Simulation summary

A (11-20)-oriented surface of CHf2 in #166 (t_film = 8.1 Å) was studied in WC (remark: doubtful: the average over energy may be far from the value at the Fermi level itself, and can even change the other way), where its average DOS within approximately ±0.2 eV of the Fermi level equals 0.736 states/eV per atom.
Within AM05, Au5Pd3Rh in #44 is found to have an average DOS within approximately ±0.4 eV of the Fermi level of 0.992 states/eV per atom.